First-principles data

- WVBC (No. 6): DFT (PBEsol) near-Fermi-level density of states (DOS, window half-width ≈ 0.4 eV) 0.497 states/eV per atom
- NiAs-type NiPo, (10-10) facet, 7.2 Å thick layer: HSE12s E_vac − EF 4.33 eV
- Ag3AuPt2 (No. 164), (0001) facet, 21.2 Å thick layer: HSE06 hybrid DFT (remark: doubtful: it includes the strain energy of another functional's geometry) surface energy σ 0.91 J m⁻²
- Sn4GeSe10 (No. 12): HSE06+D3 mean atomic volume 26.0 A^3/atom
- GaNi2V (No. 139), (100) facet, 5.9 Å thick layer: HSEsol E_vac − EF 4.63 eV
- Au3Sb2 (R-3m), As substituting for Sb, 1 in 14: r2SCAN meta-GGA lattice parameter a 3.976 Å, unit-cell edge length c 24.35 Å, ⟨d⟩ from the doped site to its 6 NNs 2.723 Å, per-atom volume change ΔV/V0 -0.969 %
- AgLaCaTe3 (No. 11), (010) facet, 4.3 Å thick layer: DFT (PBEsol) surface energy σ 0.53 J m⁻²
- RuCuO4, (010) film, about 9 Å thick ({100} on the underlying tetragonal axes): PBEsol+DMFT largest local d moment surviving at long times in the paramagnet 0.438 μ_B, maximum instantaneous local moment of a d shell 1.753 μ_B, mass enhancement factor 1.469